Relaxed structures from a DFT study of Fe on Y's site in Y2O3 (Ia-3); on the Y site with 6 O at a mean 2.28 Å

They can include metastable forms, forms that only their symmetry keeps from distorting, and reference structures, such as a clean host or a free molecule. Many lattices were held, and may come from another functional. Learned potentials proposed many of the starting structures, and made any amorphous part.

A supercell with the defect (1 Fe, 96 O and 63 Y atoms, charge +1, net moment 4 μB), relaxed in HSE06:
160
Lattice="0 -10.6089 -10.6089 -10.6089 10.6089 0 10.6089 0 -10.6089" pbc="T T T"
Fe 0.004 -0.002 -21.214
O 6.814 -6.705 -20.184
O 9.814 -9.329 -20.004
O 1.384 -0.987 -19.751
Y 7.617 -5.311 -18.577
Y -2.242 -0.028 -18.617
Y 5.305 -2.657 -18.217
Y 0.057 2.643 -18.235
O 9.248 -6.368 -17.424
O 3.93 -4.264 -17.398
O -1.046 -1.494 -17.364
O 1.395 1.052 -17.391
O 6.361 -6.798 -17.299
O 1.054 -3.807 -17.306
O -1.489 1.375 -17.069
O 6.8 -3.93 -16.962
O 3.812 -1.38 -16.962
Y 7.963 -7.621 -15.937
Y 5.31 -5.312 -15.913
Y 2.659 -3.006 -15.911
Y -2.656 -2.3 -15.934
Y 0.01 -0.006 -15.928
Y 2.661 2.305 -15.905
O 3.823 -6.695 -14.86
O -1.494 -3.922 -14.88
O 9.125 -3.915 -14.856
O 1.48 -1.383 -14.884
O -3.807 1.373 -14.878
O 4.257 -3.833 -14.525
O -4.264 -1.495 -14.543
O 6.342 -1.499 -14.534
O -1.383 -1.038 -14.459
O 1.032 1.479 -14.54
O -1.043 3.806 -14.545
O 3.903 -9.577 -14.387
O 6.695 -6.361 -14.431
O 1.375 -4.268 -14.414
O 3.922 1.047 -14.422
Y 5.308 -7.963 -13.603
Y -0.005 -2.652 -13.619
Y -2.316 -5.298 -13.268
Y 2.992 -5.329 -13.255
Y -3 -0.005 -13.268
Y 2.3 -0.003 -13.265
Y 7.61 -0.014 -13.257
Y -2.301 5.282 -13.268
Y -0.068 -7.98 -12.877
Y 5.295 -2.66 -12.917
Y -5.328 -2.648 -12.909
Y 0.003 2.646 -12.912
O 1.379 -6.436 -12.089
O -3.937 -4.252 -12.106
O 6.704 -4.254 -12.095
O -6.761 -1.037 -12.082
O 3.924 -1.045 -12.099
O -1.38 1.039 -12.099
O 1.378 4.259 -12.087
O 4.245 -6.819 -11.972
O -1.049 -3.819 -11.998
O 1.041 -1.491 -11.995
O -4.255 1.482 -11.991
O 6.358 1.493 -11.988
O 4.257 3.819 -11.987
O -1.033 6.772 -11.997
O 3.811 -3.936 -11.654
O -3.839 -1.38 -11.66
O 1.495 1.379 -11.654
O -1.506 -6.695 -11.646
O 6.785 -1.385 -11.645
O -1.484 3.92 -11.649
O 1.262 -9.366 -11.396
Y -2.632 7.619 -10.663
Y 2.632 -7.619 -10.555
Y -0.006 -5.296 -10.615
Y 5.304 -5.304 -10.609
Y -2.659 -2.998 -10.613
Y -7.972 -2.252 -10.576
Y 2.649 -2.302 -10.611
Y -5.298 0.007 -10.606
Y 0 0 -10.609
Y 5.299 -0.007 -10.612
Y -2.648 2.302 -10.607
Y 7.973 2.251 -10.644
Y 2.659 2.998 -10.605
Y 0.006 5.296 -10.603
O -1.261 9.365 -9.821
O 1.485 -3.92 -9.569
O -1.495 -1.379 -9.564
O -6.785 1.386 -9.573
O 3.839 1.38 -9.558
O -3.811 3.936 -9.564
O 1.506 6.696 -9.571
O 1.033 -6.772 -9.221
O -4.257 -3.819 -9.231
O -6.36 -1.493 -9.23
O 4.255 -1.482 -9.227
O -1.041 1.491 -9.223
O 1.049 3.819 -9.22
O -4.245 6.819 -9.246
O -1.378 -4.259 -9.131
O 1.38 -1.039 -9.118
O -3.924 1.045 -9.12
O 6.762 1.037 -9.137
O -6.704 4.254 -9.123
O 3.938 4.252 -9.112
O -1.379 6.436 -9.128
Y -0.002 -2.646 -8.306
Y 5.328 2.648 -8.31
Y -5.295 2.66 -8.301
Y 0.067 7.98 -8.341
Y -7.609 0.015 -7.961
Y -2.3 0.003 -7.953
Y 3 0.005 -7.95
Y -2.992 5.329 -7.963
Y 2.301 -5.282 -7.95
Y 2.316 5.298 -7.95
Y 0.005 2.652 -7.599
Y -5.308 7.963 -7.615
O -3.923 -1.047 -6.796
O 1.383 1.038 -6.759
O -1.375 4.268 -6.803
O -6.695 6.361 -6.787
O -3.902 9.577 -6.831
O 1.043 -3.806 -6.673
O -1.032 -1.479 -6.678
O -6.342 1.498 -6.685
O 4.264 1.495 -6.675
O -4.257 3.833 -6.693
O -9.125 3.915 -6.362
O -3.823 6.695 -6.358
O 3.808 -1.373 -6.34
O -1.48 1.383 -6.334
O 1.494 3.922 -6.338
Y 0 -5.304 -5.304
Y -2.661 -2.305 -5.313
Y -5.305 0 -5.305
Y -0.01 0.006 -5.289
Y 5.305 0 -5.305
Y 2.656 2.3 -5.284
Y -2.659 3.006 -5.306
Y -5.31 5.312 -5.305
Y 0 5.305 -5.304
Y -7.963 7.621 -5.281
O -3.813 1.38 -4.257
O -6.8 3.93 -4.256
O 1.489 -1.375 -4.149
O 1.047 1.494 -3.854
O -1.054 3.807 -3.912
O -6.361 6.798 -3.919
O -1.395 -1.052 -3.828
O -3.93 4.264 -3.82
O -9.248 6.368 -3.794
Y -0.057 -2.643 -2.982
Y -5.306 2.657 -3.001
Y 2.242 0.028 -2.601
Y -7.617 5.311 -2.642
O -1.388 0.992 -1.472
O -9.811 9.327 -1.213
O -6.814 6.705 -1.035
Y -5.304 5.304 0
